Formula  Space group  Functional  Result  lab value
InBi3  P-3m1  r²SCAN+rVV10  ΔE_f 0.07 eV atom⁻¹  -
Si₃N₄  P4̄3m  r2SCAN  crystallographic density D_x 3.38 g/cm^3; cohesive energy E_c 5.76 eV atom⁻¹  Si3N4 (hexagonal): cohesive energy 5.93 eV per atom (atomization energy from thermochemical data at 298 K); Si3N4 (β, P63/m): density 3200 kg/m³